When Pb2KCsBr6 [Amm2] is calculated with PET-MAD-S 1.6 (machine-learned potential), the ΔH_f is -1.57 eV per atom. When a neutral Zn vacancy (site 3 of 3) in 6H-ZnS [P63mc] (36-atom cell) is calculated with B3LYP (remark: doubtful), the net spin magnetisation per cell is 0.500 Bohr magnetons and the largest single-site spin moment (m_max) is 0.197 Bohr magnetons. We ran PBE+D3(BJ) on a 2D sheet of In6Se5S [Cm] (1 ML) (remark: doubtful) and found that its ionization potential (IP) is 6.02 eV. When the (110) facet of SnSSe [I41md] (film thickness 7.9 Å) is calculated with DFT (LDA), the CBM depth below vacuum is 5.32 eV. When a 2D sheet of Sn3CuO4 [I4mm] (2-layer slab) is calculated with rev-vdW-DF2 (remark: doubtful), the workfunction is 4.94 eV. We ran PBE+D3 on a neutral V(Sb) center in Al2GaAsSb2 [Cm] (30-atom simulation cell) (remark: doubtful: the moment doesn't fit the electron count, so bands are partly filled on this k-mesh) and found that its net spin magnetisation per cell is 0.718 Bohr magnetons and its largest single-site spin moment (m_max) is 0.248 Bohr magnetons. We ran EAM (force field) on the (110) facet of CsCl-type AlCo (film thickness 8.1 Å) and found that its surface formation energy is 2.84 J m-2. When N substituting for O (4-fold site) in M'-YTaO4 [P2/c] (6.25% N) is calculated with DFT-PBEsol, the net spin magnetisation per cell is 0.999 Bohr magnetons and the largest single-site spin moment (m_max) is 0.420 Bohr magnetons. We ran DFT-PBE on the (001) facet of scheelite-type TcRbO4 (film thickness 9.8 Å) and found that its theoretical lowest direct bandgap is 3.384 eV. We ran PBE+D3(BJ) on Al8As7P [P3m1] (remark: doubtful: it includes the strain energy of another functional's geometry) and found that its ΔH_f is -0.43 eV per atom. We ran PET-OMAD-S+D3(BJ) (machine-learned potential) on the (11-20) surface of Cd2PI [P3m1] (4.3 Å film) and found that its surface formation energy is 0.42 J m-2. We ran SevenNet-0 (machine-learned potential) on AgC [P63/mmc] and found that its cell volume per atom is 14.8 Å^3/atom. When the (11-20) facet of rosiaite-type PbSb2O6 (film thickness 8.1 Å) is calculated with DFT-r2SCAN (remark: doubtful: it includes the strain energy of another functional's geometry), the surface formation energy is 1.20 J m-2. We ran DFT-PBEsol on the (010) surface of FeAsCl [Pmn21] (11.4 Å film) (remark: doubtful) and found that its CBM depth below vacuum is 4.75 eV. We ran PET-OMAD-S+D3(BJ) (machine-learned potential) on a 2D sheet of BiSb3Se3Te3 [Cm] (1 ML) and found that its cleavage energy is 0.71 J m-2. We ran DFT-PBEsol on the (010) facet of Al3NiPtTi [Amm2] (film thickness 5.8 Å) and found that its DOS within ~0.2 eV of E_F is 0.622 states/eV per atom.